## C15 LaRh2 (Fd-3m), r2SCAN structure
HSE06 results
product ρλ of resistivity and mean free path (constant mean free path): 17.9 ×10⁻¹⁶ Ω m²

## YB2C2 (#127), DFT-r2SCAN optimised crystal structure
PBEsol results
product ρλ of resistivity and mean free path (constant mean free path, along a): 15.2 ×10⁻¹⁶ Ω m²
product ρλ of resistivity and mean free path (constant mean free path, along c): 13.6 ×10⁻¹⁶ Ω m²
product ρλ of resistivity and mean free path (constant mean free path, from the conductivity's mean over directions): 14.7 ×10⁻¹⁶ Ω m²

## BaAl2Si2 (#139), DFT-r2SCAN optimised crystal structure
HSE06 results
product ρλ of resistivity and mean free path (constant mean free path, along a): 41.6 ×10⁻¹⁶ Ω m²
product ρλ of resistivity and mean free path (constant mean free path, along c): 48.6 ×10⁻¹⁶ Ω m²
product ρλ of resistivity and mean free path (constant mean free path, from the conductivity's mean over directions): 43.7 ×10⁻¹⁶ Ω m²

## Y2Au2In (P4/mbm), r2SCAN structure
r2SCAN + spin-orbit coupling results
product ρλ of resistivity and mean free path (constant mean free path, along a): 34.2 ×10⁻¹⁶ Ω m²
product ρλ of resistivity and mean free path (constant mean free path, along c): 9.40 ×10⁻¹⁶ Ω m²
product ρλ of resistivity and mean free path (constant mean free path, from the conductivity's mean over directions): 18.2 ×10⁻¹⁶ Ω m²

## 1T-Nb2CS2, DFT-r2SCAN optimised crystal structure
HSE06 results
remark: without dispersion, so weakly bound layers or chains may lie too far apart
product ρλ of resistivity and mean free path (constant mean free path, along a): 13.4 ×10⁻¹⁶ Ω m²
product ρλ of resistivity and mean free path (constant mean free path, along c): 360 ×10⁻¹⁶ Ω m²
product ρλ of resistivity and mean free path (constant mean free path, from the conductivity's mean over directions): 19.8 ×10⁻¹⁶ Ω m²

## CaCo2Si2 (#139)
HSE06 results
remark: not checked against measurements; this method has a lower state, which isn't used
product ρλ of resistivity and mean free path (constant mean free path, along a): 19.7 ×10⁻¹⁶ Ω m²
product ρλ of resistivity and mean free path (constant mean free path, along c): 12.4 ×10⁻¹⁶ Ω m²
product ρλ of resistivity and mean free path (constant mean free path, averaged over directions): 16.5 ×10⁻¹⁶ Ω m²

## LuGe2 (Cmcm)
r²SCAN results
remark: not checked against measurements
product ρλ of resistivity and mean free path (constant mean free path, along a): 12.2 ×10⁻¹⁶ Ω m²
product ρλ of resistivity and mean free path (constant mean free path, along b): 22.9 ×10⁻¹⁶ Ω m²
product ρλ of resistivity and mean free path (constant mean free path, along c): 9.42 ×10⁻¹⁶ Ω m²
product ρλ of resistivity and mean free path (constant mean free path, averaged over directions): 12.9 ×10⁻¹⁶ Ω m²

## D022 TaNi3 (I4/mmm), r2SCAN structure
PBEsol results
product ρλ of resistivity and mean free path (constant mean free path, along a): 12.3 ×10⁻¹⁶ Ω m²
product ρλ of resistivity and mean free path (constant mean free path, along c): 15.9 ×10⁻¹⁶ Ω m²
product ρλ of resistivity and mean free path (constant mean free path, from the conductivity's mean over directions): 13.3 ×10⁻¹⁶ Ω m²